First-principles data

With DFT-r2SCAN, we obtain for the hafnium tantalum oxide Hf3TaO (space group Pm-3m, no. 221) (+4.5% uniaxial strain along [110]) a density of states within about 0.2 eV of the Fermi level of 0.479 states/eV per atom, an energy relative to the unstrained cell of 22.86 meV/atom and a uniaxial stress, positive in tension of 9.214 GPa. With DFT-r2SCAN, we obtain for Al3P2As (space group C222, no. 21) a volume of 21.3 Å³/atom. Calculations on the lanthanum platinum germanide LaPtGe3 (space group I4mm, no. 107) (+3% uniaxial strain along [001], other dimensions held) with DFT-r2SCAN yield a mean distance to the nearest neighbour of 2.665 Å, a shortest distance from Ge to its first shell of neighbours of 2.501 Å and a longest distance from Ge to its first shell of neighbours of 2.716 Å. With DFT-PBEsol, we obtain for SrNbNO2 (space group Ima2, no. 46) a volume of 13.2 Å³/atom. Calculations on Lu2H2ClI3 (space group P3m1) with DFT (LDA) yield a hole mass (harmonic mean over directions) of 1.082 m_e. With r2SCAN+D3(BJ), we obtain for the titanium tin platinum selenide TiSnPtSe6 (space group Cm, no. 8) a calculated band gap of 0.64 eV. With DFT-PBEsol, we obtain for Si4C3Ge (space group Pmm2) (+2% biaxial strain in the (001) plane, other dimensions held) a lowest optical phonon at the zone centre (negative if imaginary) of 138.5 cm⁻¹. Calculations on C54-TiSi2 with optPBE-vdW yield a density of states within about 0.2 eV of the Fermi level of 0.382 states/eV per atom. Calculations on ordered Sn0.2Si0.7Ge0.1 (space group Cm, no. 8) with SCAN (remark: doubtful: it includes the strain energy of another functional's geometry) yield an energy of mixing from SnSi4 and SnGe4 in the C2/m structure of 10.96 meV/atom. Calculations on Na2Rh (space group Fm-3m) (at 3 GPa) with r2SCAN+SOC yield a density of states within about 0.2 eV of the Fermi level of 1.302 states/eV per atom and a largest spin moment on one atom of 0.038 μB. Calculations on ordered Ga2.5Al0.5N2As (space group P3m1, no. 156) with HSE12+SOC yield a volume of 15.0 Å³/atom. Calculations on Cs2CaCl2I2 (space group I4/mmm, no. 139) (+1.5% uniaxial strain along [100]) with DFT-r2SCAN yield a calculated band gap of 4.95 eV.